First-principles data

hydroxylated hexagonal La₂O₃(0001) (10.0 OH/nm²), surface O atom (bonded to H and 2 La, and to Zr of the adsorbate; level with the adsorbate-free surface's top heavy atom) beside the adsorbed product of the step O-H* + O-Zr(NEtMe)3* → (O)2Zr(NEtMe)2* + HNEtMe (earlier: Zr(NEtMe)4 binds at O-H and loses NEtMe as HNEtMe), adsorption density 0.83 nm⁻² by r2SCAN ΔSCF on r2SCAN+rVV10 geometries (remark: its lab check passed, but had no case like this; one of several forms of this termination; the surface is metastable, as it has a lower form; the substrate's O line converged slowly; the product may have lower forms) -> initial-state contribution to the O 1s core-level shift relative to the substrate peak 1.42 eV
hydroxylated m-HfO₂(-111) with terminal and bridging OH coverages of 2.3 and 2.3 nm⁻², O atom (bonded to C, and to Hf of the surface; one of 3 alike) of intact adsorbed dicobalt hexacarbonyl tert-butylacetylene, adsorption density 0.76 nm⁻² by r2SCAN ΔSCF on r2SCAN+rVV10 geometries (remark: its lab check passed, but had no case like this) -> initial-state contribution to the O 1s core-level shift relative to the substrate peak 3.52 eV